Calculated properties

[PET-OMat-S+D3(BJ) (machine-learned potential)] ScCuTe2 (P3m1), +2% uniaxial strain along [11-20], other dimensions held: energy relative to the unstrained structure = 2.952 meV atom⁻¹, uniaxial normal stress (compression negative) = 1.861 GPa
[CHGNet 0.3.0 (machine-learned potential)] Fe2Co3Ni3 (Pmmm), +3% biaxial strain in the (001) plane: energy relative to the unstrained structure = 4.410 meV atom⁻¹, average in-plane stress (tensile positive) = 1.981 GPa
[DFT-PBE] chalcopyrite MgSiN2 (I-42d), +3% uniaxial strain along [110]: energy relative to the unstrained structure = 5.306 meV atom⁻¹, uniaxial normal stress (compression negative) = 4.998 GPa
[DFT-PBE] trigonal Si₃Ge₂Sn (#156), +2.25% uniaxial deformation along [1-100], cell otherwise fixed: energy relative to the unstrained structure = 4.312 meV atom⁻¹, uniaxial normal stress (compression negative) = 2.667 GPa
[CHGNet 0.3.0 (machine-learned potential)] NbHfS₄, ultrathin sheet, +2% in-plane biaxial strain: energy relative to the unstrained structure = 5.860 meV atom⁻¹, mean in-plane stress (σxx + σyy)/2 (negative in compression) = 1.188 N/m
[DFT (LDA)] Ba2ZrTiO6 (P4/mmm), +4.5% uniaxial strain along [001]: energy relative to the unstrained structure = 12.87 meV atom⁻¹, uniaxial normal stress (compression negative) = 5.359 GPa
[PET-MAD-S 1.6+D3(BJ) (machine-learned potential)] InGaSe2 (P3m1), -3% uniaxial strain along [11-20]: energy relative to the unstrained structure = 6.109 meV atom⁻¹, uniaxial normal stress (compression negative) = -2.463 GPa
[MACE-MPA-0 (machine-learned potential)] sinoite (Si₂N₂O), ε_biax = -1% in the (100) plane: energy relative to the unstrained structure = 2.081 meV atom⁻¹, average in-plane stress (tensile positive) = -2.707 GPa
[DFT-PBE] Sn₂SiGeSe₈, ultrathin sheet, +2.4% in-plane biaxial strain: energy relative to the unstrained structure = 11.60 meV atom⁻¹, mean in-plane stress (σxx + σyy)/2 (negative in compression) = 1.847 N/m
[GFN1-xTB (tight binding)] trigonal NiCo₂Si₆ (#164), ε_biax = -1.5% in the (0001) plane: energy relative to the unstrained structure = 4.562 meV atom⁻¹, average in-plane stress (tensile positive) = -3.677 GPa
[PET-OMAD-S+D3(BJ) (machine-learned potential)] monoclinic Sn₂ZrHfS₈ (#6), ε_biax = -1% in the (001) plane: energy relative to the unstrained structure = 1.476 meV atom⁻¹, average in-plane stress (tensile positive) = -1.158 GPa
[MACE-MPA-0 (machine-learned potential)] rhombohedral WTa₂HfC₄ (#160), ε_biax = -2% in the (0001) plane: energy relative to the unstrained structure = 17.79 meV atom⁻¹, average in-plane stress (tensile positive) = -12.98 GPa
[SevenNet-l3i5+D3(BJ) (machine-learned potential)] rhombohedral Sn₂CdMgO₆ (#146), ε_biax = +0.75% in the (11-20) plane: energy relative to the unstrained structure = 0.934 meV atom⁻¹, average in-plane stress (tensile positive) = 1.602 GPa
[DFT-PBEsol] rhombohedral HgCdSSe (#160), ε_biax = -1.5% in the (0001) plane: energy relative to the unstrained structure = 3.691 meV atom⁻¹, average in-plane stress (tensile positive) = -1.395 GPa
[DFT (r2SCAN)] orthorhombic ZrHf₃O₈ (#38), +1.6% (100) biaxial strain, out-of-plane dimension fixed (remark: doubtful): energy relative to the unstrained structure = 6.471 meV atom⁻¹
[rigid-ion Morse (force field)] tetragonal NiO (#131), +1% strain applied along the [100] axis: energy relative to the unstrained structure = 0.953 meV atom⁻¹, uniaxial normal stress (compression negative) = 2.563 GPa
[DFT-PBEsol] ScGaAl2N4 (P3m1), -1.5% biaxial strain in the (0001) plane: energy relative to the unstrained structure = 6.081 meV atom⁻¹, average in-plane stress (tensile positive) = -5.592 GPa
[DFT-PBEsol] cubic Ti₂SrBaO₆ (#225), +0.75% strain applied along the [111] axis: energy relative to the unstrained structure = 0.605 meV atom⁻¹, uniaxial normal stress (compression negative) = 2.216 GPa
[GFN1-xTB (tight binding)] Al4SbAs3 (P-43m), +3% uniaxial strain along [001]: energy relative to the unstrained structure = 2.958 meV atom⁻¹, uniaxial normal stress (compression negative) = 1.496 GPa
[GFN1-xTB (tight binding)] zinc-blende SiGe (#216), ε_biax = -1.2% in the (110) plane: energy relative to the unstrained structure = 3.244 meV atom⁻¹, average in-plane stress (tensile positive) = -1.834 GPa
[PET-MAD-S 1.6 (machine-learned potential)] orthorhombic Hg₂K (#74), -2.4% strain applied along the [100] axis: energy relative to the unstrained structure = 0.995 meV atom⁻¹, uniaxial normal stress (compression negative) = -0.395 GPa
[PET-OMat-S (machine-learned potential)] trigonal NiRu₆Mo₃ (#156), +0.5% strain applied along the [1-100] axis: energy relative to the unstrained structure = -0.015 meV atom⁻¹, uniaxial normal stress (compression negative) = 1.026 GPa
[GFN1-xTB (tight binding)] hexagonal MoWSe₄ (#187), ε_biax = +1.6% in the (0001) plane (remark: doubtful: it relaxed to a cell whose proportions differ from the given one's by over 8%): energy relative to the unstrained structure = 5.343 meV atom⁻¹, average in-plane stress (tensile positive) = 2.683 GPa
[MACE-MPA-0 (machine-learned potential)] rhombohedral Ge₃Si₃N₈ (#146), +1% (0001) biaxial strain, out-of-plane dimension fixed: energy relative to the unstrained structure = 3.493 meV atom⁻¹, average in-plane stress (tensile positive) = 5.067 GPa
[GFN1-xTB (tight binding)] spinel Ga₂ZnO₄ (#227), +3.6% strain applied along the [111] axis: energy relative to the unstrained structure = 5.599 meV atom⁻¹, uniaxial normal stress (compression negative) = 4.168 GPa
[DFT-PBEsol] GeBi2Te4, sheet, +4% biaxial strain in its plane: energy relative to the unstrained structure = 22.06 meV atom⁻¹, mean in-plane stress (σxx + σyy)/2 (negative in compression) = 3.546 N/m
[DFT-PBE] hexagonal Mg₂Li (#194), +2% uniaxial deformation along [0001], cell otherwise fixed: energy relative to the unstrained structure = 1.470 meV atom⁻¹, uniaxial normal stress (compression negative) = 1.283 GPa
[Stillinger-Weber (force field)] trigonal Zn₂HgSeTe₂ (#156), +4.5% (10-10) biaxial strain, out-of-plane dimension fixed: energy relative to the unstrained structure = 42.09 meV atom⁻¹, average in-plane stress (tensile positive) = 4.980 GPa
[DFT-PBEsol] monoclinic Hf₂GeSiO₈ (#6), +4.5% shear deformation between [001] and [010]: energy relative to the unstrained structure = 8.346 meV atom⁻¹, shearing stress (τ) = 5.642 GPa
[DFT-PBEsol] WSeTe, ultrathin sheet, uniaxial strain of +1% parallel to the shortest primitive vector: energy relative to the unstrained structure = 1.091 meV atom⁻¹, uniaxial stress (tension positive) = 1.051 N/m
[PET-OMAD-S (machine-learned potential)] Hf2ZrTiN4 (P2/m), +2% biaxial strain in the (001) plane, other dimensions held: energy relative to the unstrained structure = 14.73 meV atom⁻¹, average in-plane stress (tensile positive) = 10.50 GPa
[DFT-PBEsol] monoclinic InBN₂ (#8), +3% uniaxial deformation along [010], cell otherwise fixed: energy relative to the unstrained structure = 15.21 meV atom⁻¹, uniaxial normal stress (compression negative) = 14.22 GPa